First-principles data

corundum (Al2O3), lanthanum-on-aluminum substitution (LaAl), neutral charge state, relaxed off-site La, defect density 1e20 cm^-3 | PBEsol (partly with r²SCAN force constants) + T-matrix and Boltzmann transport (remark: the same calculation in r2SCAN missed its lab check) | average phonon-defect relaxation rate 1/τ at 2 THz, force-constant change only: 0.58 ns⁻¹ | average phonon-defect relaxation rate 1/τ at 3 THz, force-constant change only: 3.2 ns⁻¹ | average phonon-defect relaxation rate 1/τ at 4 THz, force-constant change only: 12 ns⁻¹ | average phonon-defect relaxation rate 1/τ at 6 THz, force-constant change only: 130 ns⁻¹ | average phonon-defect relaxation rate 1/τ at 8 THz, force-constant change only: 160 ns⁻¹ | average phonon-defect relaxation rate 1/τ at 12 THz, force-constant change only: 210 ns⁻¹
zinc-blende Ge0.5Si0.5, hydrogen interstitial (H_i), ordered cell, defect charge +1, defect density 1e20 cm⁻³, scattering by free carriers not included | r²SCAN + T-matrix and Boltzmann transport (remark: this method missed its lab check on dopants that give free carriers; the real, disordered material conducts heat much less well; rough, as an atom is too loosely held to be harmonic) | average phonon-defect relaxation rate 1/τ at 0.5 THz, force-constant change only: 0.0019 ns⁻¹ | average phonon-defect relaxation rate 1/τ at 1 THz, force-constant change only: 0.032 ns⁻¹ | average phonon-defect relaxation rate 1/τ at 1.5 THz, force-constant change only: 0.22 ns⁻¹ | average phonon-defect relaxation rate 1/τ at 2 THz, force-constant change only: 3.3 ns⁻¹ | average phonon-defect relaxation rate 1/τ at 3 THz, force-constant change only: 43 ns⁻¹ | average phonon-defect relaxation rate 1/τ at 4 THz, force-constant change only: 15 ns⁻¹
ZnO, molybdenum-on-zinc substitution (MoZn), +4 charge state, 1 × 10²⁰ defects per cm³, excluding phonon scattering by free carriers | HSE06 (partly with r²SCAN force constants) + T-matrix and Boltzmann transport (remark: the same calculation in r2SCAN missed its lab check on dopants that give free carriers; the defect's scattering is probably a little low; the change in the bonds probably reaches beyond the atoms calculated; the longest shear waves are probably too slow; rough, as an atom is too loosely held to be harmonic) | average phonon-defect relaxation rate 1/τ at 0.5 THz, force-constant change only: 0.42 ns⁻¹ | average phonon-defect relaxation rate 1/τ at 1 THz, force-constant change only: 6.7 ns⁻¹
4H-SiC (space group P63mc), Sc on C's site, 4H polytype, hexagonal (h) C site, charge +1, Sc relaxed off the site, like an interstitial beside a vacancy, no free-carrier scattering, 1e20 defects/cm³ | HSE06 (partly with r²SCAN force constants) + T-matrix and Boltzmann transport (remark: the same calculation in r2SCAN missed its lab check on dopants that give free carriers; the defect's scattering is probably a little low; from a small supercell, whose images affect the defect strongly) | average phonon-defect relaxation rate 1/τ at 2 THz, force-constant change only: 0.31 ns⁻¹ | average phonon-defect relaxation rate 1/τ at 3 THz, force-constant change only: 1.7 ns⁻¹ | average phonon-defect relaxation rate 1/τ at 4 THz, force-constant change only: 6.7 ns⁻¹ | average phonon-defect relaxation rate 1/τ at 6 THz, force-constant change only: 81 ns⁻¹ | average phonon-defect relaxation rate 1/τ at 8 THz, force-constant change only: 230 ns⁻¹ | average phonon-defect relaxation rate 1/τ at 12 THz, force-constant change only: 220 ns⁻¹
Ge, carbon substitutional (CGe), neutral, defect concentration 1 × 10²⁰ cm⁻³ | HSE06 (partly with r²SCAN force constants) + T-matrix and Boltzmann transport (remark: the same calculation in r2SCAN missed its lab check) | average phonon-defect relaxation rate 1/τ at 0.5 THz, force-constant change only: 0.0031 ns⁻¹ | average phonon-defect relaxation rate 1/τ at 1 THz, force-constant change only: 0.070 ns⁻¹ | average phonon-defect relaxation rate 1/τ at 1.5 THz, force-constant change only: 0.70 ns⁻¹ | average phonon-defect relaxation rate 1/τ at 2 THz, force-constant change only: 8.1 ns⁻¹ | average phonon-defect relaxation rate 1/τ at 3 THz, force-constant change only: 61 ns⁻¹ | average phonon-defect relaxation rate 1/τ at 4 THz, force-constant change only: 56 ns⁻¹
AlN, phosphorus-on-aluminum substitution (PAl), q = -2, P relaxed off-site, no electron–phonon scattering, defect density 1e20 cm⁻³ | HSE06 (partly with r²SCAN force constants) + T-matrix and Boltzmann transport (remark: the same calculation in r2SCAN missed its lab check on dopants that give free carriers; the defect's scattering is probably a little low) | average phonon-defect relaxation rate 1/τ at 2 THz, force-constant change only: 6.8 ns⁻¹ | average phonon-defect relaxation rate 1/τ at 3 THz, force-constant change only: 200 ns⁻¹ | average phonon-defect relaxation rate 1/τ at 4 THz, force-constant change only: 100 ns⁻¹ | average phonon-defect relaxation rate 1/τ at 6 THz, force-constant change only: 160 ns⁻¹ | average phonon-defect relaxation rate 1/τ at 8 THz, force-constant change only: 190 ns⁻¹ | average phonon-defect relaxation rate 1/τ at 12 THz, force-constant change only: 170 ns⁻¹
AlAs, iron interstitial (Fe_i), charge state 0, 2 unpaired spins, defect concentration 1e20 cm⁻³ | HSE06 (partly with r²SCAN force constants) + T-matrix and Boltzmann transport (remark: the same calculation in r2SCAN missed its lab check; leaves out scattering by the defect's spin or reorientation) | average phonon-defect relaxation rate 1/τ at 0.5 THz, force-constant change only: 0.0023 ns⁻¹ | average phonon-defect relaxation rate 1/τ at 1 THz, force-constant change only: 0.038 ns⁻¹ | average phonon-defect relaxation rate 1/τ at 1.5 THz, force-constant change only: 0.24 ns⁻¹ | average phonon-defect relaxation rate 1/τ at 2 THz, force-constant change only: 1.4 ns⁻¹ | average phonon-defect relaxation rate 1/τ at 3 THz, force-constant change only: 24 ns⁻¹ | average phonon-defect relaxation rate 1/τ at 4 THz, force-constant change only: 25 ns⁻¹
beta-Ga2O3 (space group #12), iron-on-gallium substitution (FeGa), 1×10²⁰ cm⁻³ neutral defects on octahedrally coordinated Ga sites, 5 unpaired spins each | HSE06 (partly with r²SCAN force constants) + T-matrix and Boltzmann transport (remark: the same calculation in r2SCAN missed its lab check; leaves out scattering by the defect's spin or reorientation; the change in the bonds probably reaches beyond the atoms calculated) | average phonon-defect relaxation rate 1/τ at 1.5 THz, force-constant change only: 0.054 ns⁻¹ | average phonon-defect relaxation rate 1/τ at 2 THz, force-constant change only: 0.19 ns⁻¹ | average phonon-defect relaxation rate 1/τ at 3 THz, force-constant change only: 0.70 ns⁻¹ | average phonon-defect relaxation rate 1/τ at 4 THz, force-constant change only: 4.8 ns⁻¹ | average phonon-defect relaxation rate 1/τ at 6 THz, force-constant change only: 3.4 ns⁻¹